Relaxed structures from a DFT study of As on Ga's site at the P core of the 90° Shockley partial in GaP (F-43m)

They can include metastable forms and reference structures, such as a clean host or a free molecule. Learned potentials proposed many of the starting structures, and made any amorphous part.

The defect in the dipole's cell (AsGa287P288, charge -3, net moment 1 μB), relaxed in r2SCAN:
576
Lattice="18.8726 -18.9398 0.0166 21.1277 18.9398 -0.0294 0 0 15.4207" pbc="T T T"
Ga 19.503 -9.075 0.004
P 19.551 -6.711 0.008
P 26.196 -6.67 0.008
Ga 8.272 -5.881 0.006
Ga 21.783 -5.907 0.009
Ga 28.42 -5.881 0.019
P 8.185 -3.517 0.007
P 21.908 -3.547 0.013
P 28.542 -3.516 0.037
Ga 17.5 -2.764 0.006
Ga 3.671 -2.75 0.004
Ga 24.145 -2.742 0.016
P 17.822 -0.413 0.008
P 24.423 -0.387 0.01
Ga 1.074 0.399 0.007
Ga 7.6 0.4 0.043
Ga 20.056 0.398 0.004
Ga 26.677 0.405 0.006
P 34.035 2.617 -0.012
P 20.321 2.755 0.005
P 27.008 2.753 0.013
P 13.804 2.891 -0.007
Ga 15.997 3.608 0.003
Ga 22.563 3.56 0.01
P 29.402 5.834 -0.001
P 16.071 5.948 0.003
P 22.675 5.923 0
Ga 18.277 6.719 -0.003
Ga 24.916 6.71 0.003
P 11.67 9.075 -0.015
P 18.303 9.068 -0.006
P 24.954 9.077 -0.008
Ga 13.886 9.824 0.005
Ga 20.51 9.868 -0.011
Ga 27.194 9.862 -0.005
P 13.873 12.158 0.026
P 20.478 12.225 -0.02
P 27.172 12.234 -0.018
Ga 16.074 12.936 -0.017
Ga 22.688 13.024 -0.022
P 3.322 -0.394 0.061
Ga 29.322 3.43 0.055
Ga 30.789 -2.74 0.182
Ga 13.377 0.592 0.237
P 31.502 -0.48 0.647
Ga 11.157 0.593 1.296
P 33.453 -0.65 1.742
P 11.775 -3.435 1.785
P 10.544 2.839 1.825
P 16.31 -16.187 1.916
Ga 18.522 -15.379 1.927
P 18.421 -13.017 1.927
P 25.042 -12.966 1.912
Ga 13.895 -12.279 1.927
Ga 20.639 -12.221 1.929
P 13.906 -9.884 1.924
P 20.618 -9.859 1.929
P 27.224 -9.835 1.916
Ga 16.15 -9.081 1.932
Ga 22.834 -9.051 1.932
Ga 29.444 -9.098 1.927
Ga 9.441 -9.048 1.935
P 29.446 -6.767 1.938
P 16.198 -6.706 1.939
P 22.876 -6.695 1.934
P 9.456 -6.644 1.927
Ga 18.448 -5.919 1.938
Ga 25.099 -5.9 1.933
Ga 11.713 -5.826 1.866
P 18.575 -3.554 1.946
P 4.84 -3.524 1.939
P 25.209 -3.545 1.937
Ga 33.832 -2.953 1.938
Ga 27.439 -2.764 1.949
Ga 14.125 -2.704 1.904
Ga 20.828 -2.75 1.942
P 21.101 -0.394 1.947
P 27.736 -0.414 1.914
Ga 23.355 0.411 1.943
Ga 37.8 0.395 1.886
P 4.072 2.772 1.916
P 17.03 2.754 1.929
P 23.661 2.768 1.94
Ga 32.803 3.385 1.898
Ga 6.239 3.625 1.886
Ga 19.245 3.551 1.934
Ga 12.707 3.68 1.898
P 32.784 5.808 1.902
P 19.356 5.912 1.925
P 26.033 5.916 1.933
P 12.758 6.008 1.922
Ga 14.977 6.721 1.928
Ga 21.576 6.716 1.927
Ga 28.303 6.658 1.942
Ga 8.368 6.767 1.873
P 14.989 9.059 1.934
P 21.616 9.079 1.919
P 28.333 9.058 1.919
Ga 17.197 9.836 1.925
Ga 23.84 9.88 1.917
P 17.172 12.179 1.921
P 23.821 12.245 1.909
Ga 19.362 12.998 1.911
Ga 26.049 13.049 1.911
P 19.271 15.351 1.9
Ga 21.452 16.169 1.897
P 21.154 18.53 1.903
Ga 31.661 -6.05 1.995
Ga 7.07 -2.68 1.973
P 14.625 -0.386 1.977
Ga 4.463 0.415 1.974
Ga 16.821 0.39 1.956
P 30.464 2.639 1.994
Ga 25.939 3.544 1.964
P 31.664 -3.74 2.086
P 6.749 -0.322 2.095
Ga 30.016 0.277 2.251
P 11.31 -0.349 3.519
Ga 34.391 0.347 3.698
Ga 12.791 -9.04 3.844
P 12.817 -6.643 3.828
Ga 10.76 -2.645 3.764
P 36.684 -0.422 3.769
Ga 1.095 0.405 3.841
P 34.048 2.705 3.809
P 13.731 2.768 3.814
P 7.278 2.899 3.836
Ga 15.941 3.541 3.849
Ga 36.282 3.531 3.81
Ga 9.473 3.673 3.769
P 9.464 6.012 3.795
Ga 31.671 6.655 3.834
Ga 11.669 6.764 3.848
P 18.292 9.041 3.849
P 24.973 9.103 3.842
Ga 20.499 9.853 3.846
Ga 27.219 9.903 3.838
P 20.474 12.211 3.839
P 27.227 12.293 3.832
Ga 22.681 13.015 3.835
P 22.579 15.373 3.827
Ga 18.164 16.16 3.821
P 19.646 -16.173 3.856
Ga 21.849 -15.371 3.863
P 15.064 -13.037 3.85
P 21.745 -13.012 3.858
Ga 17.294 -12.237 3.855
Ga 23.948 -12.211 3.854
P 10.559 -9.879 3.859
P 17.28 -9.869 3.856
P 23.917 -9.858 3.857
Ga 19.51 -9.074 3.858
Ga 26.126 -9.077 3.85
P 19.559 -6.711 3.86
P 26.137 -6.74 3.863
Ga 28.354 -6.012 3.865
Ga 15.083 -5.882 3.864
Ga 21.788 -5.905 3.861
Ga 8.345 -5.777 3.861
P 28.382 -3.698 3.873
P 34.899 -3.66 3.881
P 15.178 -3.51 3.876
P 21.915 -3.547 3.862
P 8.368 -3.36 3.867
Ga 3.653 -2.758 3.857
Ga 17.471 -2.747 3.871
Ga 24.151 -2.743 3.866
P 3.324 -0.399 3.86
P 17.795 -0.396 3.926
P 24.426 -0.391 3.86
Ga 13.519 0.387 3.887
Ga 20.041 0.4 3.89
Ga 26.692 0.358 3.87
P 27.062 2.724 3.882
P 20.324 2.758 3.862
Ga 29.398 3.438 3.928
Ga 22.566 3.564 3.863
P 29.419 5.846 3.887
P 16.041 5.9 3.853
P 22.683 5.932 3.852
Ga 18.255 6.687 3.852
Ga 24.925 6.73 3.852
P 11.668 9.097 3.852
Ga 13.895 9.809 3.872
P 13.888 12.134 3.896
Ga 16.076 12.94 3.859
Ga 30.559 -2.903 3.989
Ga 7.735 0.593 4.095
P 30.086 -0.653 4.405
Ga 9.95 0.587 5.162
P 27.832 -0.487 5.716
P 33.548 -0.47 5.674
Ga 37.764 0.39 5.709
P 10.515 2.836 5.68
Ga 12.717 3.588 5.75
Ga 8.371 6.755 5.739
P 21.157 18.541 5.74
P 16.299 -16.186 5.776
Ga 18.519 -15.385 5.785
P 18.418 -13.02 5.787
P 25.039 -12.967 5.795
Ga 13.936 -12.234 5.778
Ga 20.637 -12.226 5.788
P 13.925 -9.854 5.77
P 20.612 -9.863 5.788
P 27.226 -9.842 5.778
Ga 16.166 -9.069 5.782
Ga 22.827 -9.059 5.784
Ga 29.442 -9.088 5.799
Ga 9.441 -9.04 5.786
P 29.443 -6.756 5.805
P 16.211 -6.702 5.779
P 22.863 -6.704 5.791
P 9.455 -6.641 5.788
Ga 31.661 -6.037 5.835
Ga 18.458 -5.918 5.786
Ga 25.084 -5.916 5.791
Ga 11.711 -5.826 5.775
P 18.586 -3.558 5.785
P 25.179 -3.569 5.8
P 4.819 -3.55 5.776
P 11.763 -3.432 5.774
Ga 20.836 -2.754 5.789
Ga 27.39 -2.777 5.78
Ga 33.771 -2.835 5.767
Ga 7.034 -2.695 5.778
Ga 14.083 -2.682 5.825
P 21.13 -0.401 5.794
Ga 4.309 0.406 5.818
Ga 16.66 0.399 5.845
Ga 23.366 0.411 5.785
P 4.063 2.775 5.78
P 17.005 2.752 5.786
P 23.664 2.77 5.785
Ga 19.232 3.541 5.782
Ga 32.907 3.505 5.771
Ga 6.24 3.625 5.786
Ga 25.938 3.553 5.779
P 12.746 5.944 5.764
P 19.349 5.905 5.78
P 26.031 5.928 5.776
P 32.836 5.887 5.761
Ga 14.963 6.691 5.783
Ga 21.571 6.709 5.776
Ga 28.289 6.702 5.781
P 14.988 9.031 5.794
P 21.613 9.072 5.772
P 28.327 9.087 5.77
Ga 17.197 9.817 5.779
Ga 23.837 9.872 5.768
P 17.18 12.16 5.775
P 23.814 12.233 5.761
Ga 19.364 13.002 5.765
Ga 26.04 13.031 5.756
P 19.274 15.362 5.752
Ga 21.457 16.177 5.755
P 31.642 -3.713 5.881
P 6.495 -0.378 5.852
P 14.367 -0.327 5.948
P 30.675 2.664 5.854
Ga 31.363 0.347 6.04
P 9.802 -0.37 7.368
Ga 10.41 -2.666 7.613
Ga 34.559 0.343 7.596
Ga 26.695 0.373 7.6
Ga 9.489 3.643 7.625
P 19.638 -16.175 7.718
Ga 21.84 -15.371 7.721
P 15.065 -13.027 7.712
P 21.748 -13.007 7.717
Ga 17.295 -12.231 7.717
Ga 23.943 -12.174 7.711
P 10.557 -9.873 7.717
P 17.276 -9.862 7.715
P 23.926 -9.825 7.713
Ga 12.799 -9.065 7.703
Ga 19.508 -9.071 7.717
Ga 26.143 -9.044 7.705
P 12.844 -6.682 7.684
P 19.55 -6.708 7.721
P 26.174 -6.695 7.717
Ga 8.274 -5.879 7.718
Ga 15.104 -5.908 7.711
Ga 21.781 -5.908 7.72
Ga 28.394 -5.925 7.731
P 34.877 -3.659 7.676
P 28.453 -3.572 7.728
P 8.188 -3.516 7.719
P 15.23 -3.546 7.709
P 21.9 -3.549 7.725
Ga 17.502 -2.762 7.718
Ga 3.677 -2.749 7.717
Ga 24.132 -2.74 7.719
P 17.82 -0.412 7.717
P 24.413 -0.391 7.708
P 36.778 -0.429 7.668
Ga 1.077 0.401 7.726
Ga 20.053 0.397 7.709
P 27.058 2.737 7.685
P 34.07 2.693 7.693
P 7.331 2.786 7.692
P 20.317 2.755 7.71
P 13.802 2.891 7.705
Ga 29.382 3.463 7.712
Ga 36.289 3.542 7.69
Ga 15.995 3.607 7.715
Ga 22.558 3.559 7.704
P 16.07 5.947 7.716
P 22.674 5.924 7.704
P 29.412 5.864 7.694
P 9.459 5.985 7.662
Ga 11.669 6.736 7.691
Ga 18.278 6.714 7.709
Ga 24.913 6.717 7.699
Ga 31.666 6.663 7.689
P 11.668 9.073 7.704
P 18.306 9.061 7.708
P 24.954 9.083 7.697
Ga 13.89 9.807 7.72
Ga 20.511 9.866 7.7
Ga 27.192 9.871 7.698
P 13.878 12.139 7.742
P 20.483 12.223 7.693
P 27.173 12.241 7.691
Ga 16.07 12.94 7.689
Ga 22.692 13.024 7.691
P 22.595 15.383 7.683
Ga 18.156 16.144 7.678
P 3.325 -0.394 7.776
Ga 7.601 0.4 7.755
Ga 30.687 -2.9 7.854
Ga 13.379 0.591 7.949
P 31.278 -0.609 8.242
Ga 11.158 0.592 9.008
P 33.312 -0.607 9.336
P 11.776 -3.434 9.498
P 10.545 2.839 9.537
P 16.31 -16.187 9.642
Ga 18.524 -15.378 9.648
P 18.42 -13.017 9.645
P 25.042 -12.964 9.624
Ga 13.894 -12.28 9.64
Ga 20.639 -12.22 9.645
P 13.905 -9.885 9.637
P 20.618 -9.859 9.644
P 27.222 -9.834 9.63
Ga 16.149 -9.082 9.645
Ga 22.834 -9.051 9.645
Ga 29.44 -9.095 9.647
P 22.875 -6.695 9.646
P 9.456 -6.641 9.642
Ga 25.097 -5.9 9.645
Ga 11.714 -5.825 9.581
P 25.199 -3.545 9.645
Ga 33.782 -2.918 9.6
Ga 14.126 -2.704 9.616
P 27.654 -0.408 9.582
Ga 23.34 0.411 9.629
Ga 37.779 0.393 9.612
P 4.073 2.772 9.629
P 17.031 2.753 9.64
P 23.655 2.768 9.629
Ga 32.797 3.384 9.614
Ga 19.246 3.549 9.643
Ga 6.24 3.627 9.599
Ga 25.93 3.55 9.602
Ga 12.708 3.68 9.61
P 32.779 5.807 9.611
P 19.358 5.909 9.637
P 26.029 5.923 9.622
P 12.759 6.007 9.636
Ga 14.978 6.72 9.643
Ga 21.577 6.714 9.634
Ga 28.293 6.68 9.627
Ga 8.368 6.768 9.587
P 21.618 9.077 9.629
P 28.329 9.072 9.623
Ga 17.196 9.838 9.632
Ga 23.842 9.878 9.626
P 17.169 12.183 9.625
P 23.823 12.243 9.621
Ga 19.36 12.999 9.619
Ga 26.051 13.049 9.623
P 19.267 15.352 9.605
Ga 21.449 16.169 9.606
P 21.14 18.53 9.612
Ga 9.441 -9.045 9.65
P 29.439 -6.762 9.658
P 16.197 -6.706 9.652
Ga 31.659 -6.07 9.706
Ga 18.447 -5.919 9.651
P 18.574 -3.555 9.66
P 4.843 -3.525 9.652
Ga 20.826 -2.75 9.655
Ga 27.425 -2.763 9.657
Ga 7.072 -2.68 9.685
P 14.627 -0.387 9.69
P 21.089 -0.395 9.657
Ga 4.466 0.415 9.687
Ga 16.823 0.389 9.669
P 30.436 2.673 9.667
P 14.99 9.058 9.653
P 31.642 -3.76 9.778
P 6.752 -0.322 9.807
Ga 29.856 0.352 9.816
P 11.311 -0.349 11.231
P 12.813 -6.652 11.541
Ga 10.76 -2.645 11.477
P 36.635 -0.436 11.466
Ga 34.287 0.259 11.508
Ga 1.091 0.404 11.548
Ga 26.632 0.427 11.503
P 34.006 2.636 11.516
P 13.734 2.767 11.526
P 7.28 2.9 11.547
Ga 36.244 3.498 11.531
Ga 9.474 3.675 11.481
P 9.466 6.014 11.507
P 20.472 12.211 11.547
P 27.227 12.291 11.545
Ga 22.68 13.013 11.545
P 22.576 15.371 11.535
Ga 18.146 16.159 11.52
P 19.65 -16.173 11.571
Ga 21.852 -15.367 11.575
P 15.041 -13.065 11.564
P 21.751 -13.007 11.571
Ga 17.276 -12.252 11.57
Ga 23.954 -12.2 11.566
P 10.554 -9.897 11.574
P 17.271 -9.881 11.568
P 23.93 -9.842 11.569
Ga 12.784 -9.053 11.559
Ga 19.505 -9.08 11.571
Ga 26.14 -9.049 11.563
P 19.557 -6.715 11.572
P 26.165 -6.701 11.574
Ga 15.079 -5.888 11.577
Ga 21.789 -5.905 11.574
Ga 28.382 -5.94 11.586
Ga 8.345 -5.778 11.575
P 28.444 -3.596 11.587
P 34.873 -3.639 11.551
P 15.177 -3.515 11.588
P 21.919 -3.546 11.577
P 8.368 -3.361 11.58
Ga 3.651 -2.76 11.567
Ga 17.469 -2.749 11.584
Ga 24.158 -2.741 11.579
P 3.321 -0.4 11.568
P 17.794 -0.398 11.64
P 24.4 -0.384 11.563
Ga 13.52 0.386 11.599
Ga 20.041 0.399 11.604
P 20.328 2.757 11.571
P 26.999 2.768 11.555
Ga 15.944 3.54 11.562
Ga 29.303 3.484 11.573
Ga 22.569 3.563 11.562
P 16.044 5.899 11.566
P 22.685 5.93 11.56
P 29.393 5.87 11.575
Ga 31.66 6.63 11.55
Ga 18.257 6.689 11.562
Ga 24.926 6.724 11.554
Ga 11.671 6.767 11.56
P 18.292 9.044 11.557
P 11.669 9.1 11.566
P 24.974 9.098 11.552
Ga 13.893 9.822 11.587
Ga 20.5 9.853 11.555
Ga 27.219 9.9 11.551
P 13.88 12.15 11.617
Ga 16.065 12.962 11.551
Ga 30.631 -2.788 11.683
P 30.949 -0.46 11.658
Ga 7.737 0.594 11.807
Ga 9.951 0.588 12.873
P 27.675 -0.365 13.44
Ga 37.745 0.371 13.406
P 10.518 2.836 13.39
Ga 8.373 6.764 13.449
P 21.148 18.539 13.439
P 16.287 -16.202 13.484
Ga 18.507 -15.392 13.494
P 18.414 -13.026 13.496
P 25.043 -12.961 13.505
Ga 13.879 -12.306 13.49
Ga 20.635 -12.225 13.498
P 13.897 -9.905 13.481
P 20.617 -9.86 13.499
P 27.231 -9.83 13.488
Ga 9.44 -9.051 13.498
Ga 16.143 -9.097 13.493
Ga 29.443 -9.069 13.507
Ga 22.835 -9.047 13.495
P 16.2 -6.722 13.49
P 22.881 -6.688 13.502
P 29.449 -6.733 13.515
P 9.453 -6.648 13.5
Ga 18.449 -5.928 13.497
Ga 25.107 -5.888 13.505
Ga 11.709 -5.831 13.486
P 4.817 -3.553 13.487
P 18.583 -3.565 13.497
P 25.224 -3.528 13.514
P 11.762 -3.436 13.485
Ga 20.835 -2.757 13.502
Ga 33.823 -2.802 13.484
Ga 7.031 -2.696 13.488
Ga 14.081 -2.684 13.537
Ga 27.464 -2.749 13.524
P 33.379 -0.532 13.464
P 21.132 -0.403 13.509
Ga 4.308 0.406 13.525
Ga 23.367 0.416 13.503
P 30.399 2.582 13.505
P 4.067 2.776 13.49
P 17.01 2.751 13.498
P 23.651 2.772 13.498
Ga 32.814 3.299 13.48
Ga 19.238 3.542 13.494
Ga 6.242 3.629 13.496
Ga 12.719 3.589 13.46
Ga 25.914 3.561 13.498
P 32.764 5.754 13.472
P 12.749 5.944 13.473
P 19.352 5.906 13.491
P 26.024 5.929 13.491
Ga 14.964 6.696 13.493
Ga 21.575 6.707 13.488
Ga 28.284 6.689 13.501
P 14.987 9.038 13.504
P 21.614 9.07 13.483
P 28.325 9.076 13.485
Ga 17.194 9.828 13.482
Ga 23.839 9.866 13.48
P 17.171 12.172 13.472
P 23.813 12.229 13.471
Ga 19.358 13.003 13.471
Ga 26.039 13.028 13.468
P 19.263 15.359 13.453
Ga 21.446 16.176 13.459
Ga 31.652 -5.973 13.55
P 31.661 -3.648 13.601
P 6.494 -0.379 13.561
Ga 16.66 0.398 13.558
P 14.368 -0.329 13.659
As 30.02 0.176 13.657
P 9.8 -0.371 15.078
Ga 10.408 -2.667 15.322
Ga 34.551 0.256 15.285
Ga 9.49 3.645 15.333
P 19.639 -16.176 15.422
Ga 21.841 -15.37 15.427
P 15.047 -13.053 15.418
P 21.751 -13.004 15.425
Ga 17.279 -12.244 15.422
Ga 23.947 -12.167 15.42
P 10.552 -9.897 15.424
P 17.27 -9.873 15.424
P 23.935 -9.815 15.423
Ga 12.791 -9.08 15.409
Ga 26.153 -9.026 15.414
P 12.841 -6.694 15.391
Ga 15.099 -5.915 15.419
P 34.888 -3.677 15.4
P 15.228 -3.551 15.418
P 36.8 -0.441 15.377
P 7.332 2.786 15.401
Ga 36.246 3.511 15.387
P 9.461 5.987 15.369
Ga 31.657 6.63 15.397
Ga 11.671 6.738 15.397
P 22.589 15.382 15.389
Ga 18.161 16.14 15.391
